Computed values

compound	space group	system	method	result
SrSb₂Te	P4/mmm	wavelength: 532, thickness: 10	GGA-PBEsol	chroma C* 7; share of sunlight that a flat surface absorbs 22 %; transmittance of daylight through a film 10 nm thick 29 %; width of the hyperbolic range of photon energy 0.00 eV; contrast of the reflectance between polarisations at 532 nm 6 points
MgAuIn	F4̄3m	wavelength: 633, thickness: 10	GGA-PBE	chroma C* 24; share of sunlight that a flat surface absorbs 24 %; share of daylight that a film 10 nm thick passes 50 %; width of the hyperbolic range of photon energy 0.00 eV
ScTaCN	P4/nmm	wavelength: 633, thickness: 10	r²SCAN+rVV10	chroma C* 9; share of sunlight that a flat surface absorbs 44 %; share of daylight that a film 10 nm thick passes 49 %; width of the hyperbolic range of photon energy 0.91 eV
Ca2InN	Cmcm	wavelength: 633, thickness: 10	GGA-PBEsol	chroma C* 2; share of sunlight that a flat surface absorbs 50 %; share of daylight that a film 10 nm thick passes 34 %; width of the hyperbolic range of photon energy 1.13 eV